Computed values

O vacancy in amorphous In2O3 (in cells of 150 atoms), 11-site average, 3 In around the O site, Fermi level at the CBM, chemical potential from ½O₂ by HSE06 (remark: a learned potential made the glass; not checked against measurements) -> energy of formation for charge state +2 1.27 eV
single hydrogen atom at an oxygen vacancy site in amorphous In-Al-Zn oxide, cation ratio In:Al:Zn = 3:1:2, site-averaged, EF at the CBM, relative to ½O₂ and ½H₂ by r²SCAN (remark: a learned potential made the glass; not checked against measurements) -> energy of formation for charge state +1 3.20 eV
cyclo[C(CH₂CH₃)(SiCl₂)CHCHCHCH] adsorbate on Ni/Si-terminated NiSi(010), Miller indices for b < a < c by optB88-vdW//rev-vdW-DF2 (remark: the same calculation in rev-vdW-DF2 missed its lab check) -> formation energy referenced to gas-phase CH₄, SiH₄, HCl and H₂ 2.62 eV
SiH2 adsorbed on Si-terminated Mo3Si(110) precovered with 17.7 F per nm², 1.35 nm² cell by rev-vdW-DF2 (remark: this method missed its lab check on clean surfaces; the surface itself rearranges; the layer rearranges into a higher form than its reference, and a lower one may exist; an adsorbed state may be short-lived) -> energy of formation from SiH₄(g) and H₂(g) 1.38 eV, adsorption energy penalty vs. the clean surface (positive = weaker binding) 2.38 eV
Si vacancy (V_Si) near the SiO₂/4H-SiC(11̄00) interface, 1.9 Å into the 4H-SiC from interface 1, at a site bonded to 4 C, Fermi level at the VBM of 4H-SiC, against Si by HISS (remark: one site in one model; not checked against measurements) -> formation energy for a defect charge of -1 9.85 eV, formation energy for a defect charge of -2 12.74 eV, formation energy for a defect charge of -3 16.22 eV, formation energy for a defect charge of -4 20.39 eV
TiO(CH₃CH(CH₃)O)2 adsorbed on the (100) surface of TiN terminated by both N and Ti by optB88-vdW//rev-vdW-DF2 (remark: the same calculation in rev-vdW-DF2 missed its lab check) -> formation energy (reference phases: Ti(s), CH₄(g), H₂O(g), H₂(g)) -2.23 eV
Ir(100) with adsorbed CH₃C(O)₂CHC(CH₂)O by r2SCAN+rVV10//rev-vdW-DF2 (remark: the same calculation in rev-vdW-DF2 missed its lab check) -> ΔEf (vs. CH₄(g), H₂O(g), H₂(g)) 4.42 eV
interstitial O near the a-Al₂O₃/a-In₃GaZn₂O₈ interface, 2.4 Å into the amorphous In3GaZn2O8 from interface 1, bonded to 2 Ga + 1 O at charge +2, bonded to 2 Ga + 1 Zn at charge -2, Fermi level at the VBM of amorphous In3GaZn2O8, against O2 molecules by r²SCAN (remark: one site in one model; not converged with the cell's size; not checked against measurements) -> formation energy for a defect charge of +2 1.33 eV
N_O point defect close to the interface of amorphous Al₂O₃ on amorphous InGaZnO₄, 6.6 Å into the amorphous InGaZnO4 from interface 2, at a site bonded to 2 Ga + 1 In + 1 Zn, Fermi level at the VBM of amorphous InGaZnO4, against N2 molecules and O2 molecules by r²SCAN (remark: one site in one model; includes a wider rearrangement of the stack; not converged with the cell's size; an unsure charge correction; not checked against measurements) -> formation energy for a defect charge of +5 -1.33 eV, formation energy for a defect charge of +4 -0.19 eV, formation energy for a defect charge of +3 1.58 eV
TiCl on Al-terminated Al₃Ti(110) with 5.7 preadsorbed Al(CH₃) per nm², lateral cell area: 1.4 nm² by RPBE//rev-vdW-DF2 (remark: the same calculation in rev-vdW-DF2 missed its lab check on clean surfaces; the layer has a lower arrangement that the search missed; the search may have missed a lower arrangement of the layer) -> E_f [reference phases: Ti(s), HCl(g), H₂(g)] -1.40 eV, adsorption energy penalty vs. the clean surface (positive = weaker binding) 0.12 eV
In vacancy near the In-terminated InP(001)/Al₂O₃ interface, 6.5 Å into the InP from interface 1, the upper cation-terminated (001) face of InP against Al2O3, at a site bonded to 4 P, Fermi level at the VBM of InP, against tetragonal In by HSE06 (remark: one site in one model; the defect moves or rebonds away from this site; a hybrid's energy for a metal is a doubtful reference; not checked against measurements) -> formation energy for a defect charge of 0 3.64 eV, formation energy for a defect charge of -1 4.99 eV
atomic Si adsorbed on Co/Si-terminated CoSi(100) precovered with 13.7 Si per nm², lateral cell area: 1.17 nm² by r2SCAN+rVV10//rev-vdW-DF2 (remark: the same calculation in rev-vdW-DF2 missed its lab check on clean surfaces; the surface itself rearranges; the slab's lower magnetic state isn't used) -> energy of formation from SiH₄(g) and H₂(g) 0.27 eV, adsorption energy penalty vs. the clean surface (positive = weaker binding) 0.53 eV
Mo((CH₃)₃CN)2 adsorbate on the Si-terminated Mo₅Si₃(110) slab by rev-vdW-DF2 (remark: this method missed its lab check) -> formation energy (reference phases: Mo(s), CH₄(g), NH₃(g), H₂(g)) 4.30 eV
interstitial H near the interface of Si₃N₄ on the polar faces of Al₀.₂₅Ga₀.₇₅N, 5.7 Å into the amorphous Si3N4 from interface 2, the N face, (000-1), of Al0.25Ga0.75N against Si3N4, bonded to 1 N at charge +1, bonded to 1 Si at charge -1, Fermi level at the VBM of Al0.25Ga0.75N, against H2 molecules by HISS (remark: one site in one model; not checked against measurements) -> formation energy for a defect charge of +1 -2.75 eV
oxygen vacancy (V_O) close to the interface between amorphous La₂O₃ and amorphous SiO₂, 4.0 Å inside amorphous La₂O₃ from interface 2, site with 4 bonds to La, EF set at EV of amorphous La₂O₃, exchange with O₂ molecules by HISS (remark: one site in one model; not converged with the cell's size; not checked against measurements) -> formation energy for a defect charge of +1 2.42 eV, formation energy for a defect charge of -2 16.67 eV
amorphous indium zinc oxide (In:Zn = 1:1 in atomic ratio) with interstitial fluorine, mean over 3 sites with 1 In + 1 Zn around the defect's anion, Fermi level at the conduction band minimum, against ½F2 by HSE06 (remark: a learned potential made the glass; not checked against measurements) -> energy of formation for charge state -1 -2.82 eV